First-principles data

When InP₃O₉ (Cc, no. 9) (+1.6% biaxial strain parallel to (001)) is calculated with GGA-PBE, the d_max from P to its first coordination shell is 1.614 Å and the strain along the (001) plane normal is -1.087 %.
When In₃GaPSb₃ (Pmm2, no. 25) is calculated with GGA-PBEsol, the d_max from P to its first coordination shell is 2.606 Å.
We ran GGA-PBEsol on Ga₆P₂AsSb₃ (Pm, no. 6) (-1.6% biaxial strain parallel to (001)) and found that its d_max from P to its first coordination shell is 2.427 Å and its strain along the (001) plane normal is 0.783 %.
When Ga4Al4P3As5 (Pm) (+1.6% uniaxial strain along [010]) is calculated with GGA-PBEsol, the d_max from P to its first coordination shell is 2.404 Å and the mean ε_trans is -0.382 %.
We ran PBE+D3(BJ) on HfSnP₂I₂ (Pm, no. 6) (-2% biaxial strain parallel to (100)) and found that its d_max from P to its first coordination shell is 2.622 Å and its strain along the (100) plane normal is 1.675 %.
When NbPSe (Immm, no. 71) (under uniaxial strain of +2% in the [010] direction) is calculated with GGA-PBEsol, the d_max from P to its first coordination shell is 2.577 Å and the mean ε_trans is -0.538 %.
We ran GGA-PBEsol on LaMoP₃ (Ama2, no. 40) and found that its d_max from P to its first coordination shell is 2.549 Å.
We ran PBE+D3(BJ) on SiPBr (Ima2, no. 46) (under uniaxial strain of +2% in the [001] direction) and found that its d_max from P to its first coordination shell is 2.155 Å and its mean ε_trans is -0.785 %.
When CoWP (Pnma, no. 62) is calculated with GGA-PBE, the d_max from P to its first coordination shell is 2.622 Å.
When Ga₄Al₂P₅Sb (Cm, no. 8) (+0.8% biaxial strain parallel to (010)) is calculated with GGA-PBEsol, the d_max from P to its first coordination shell is 2.431 Å and the strain along the (010) plane normal is -0.443 %.
We ran r²SCAN+D3(BJ) on PAsO4 (Pnma) and found that its d_max from P to its first coordination shell is 1.568 Å.
We ran GGA-PBE on Al12Sb3PAs8 (Cm) (+1% biaxial strain in the (001) plane) and found that its d_max from P to its first coordination shell is 2.461 Å and its strain along the (001) plane normal is -0.768 %.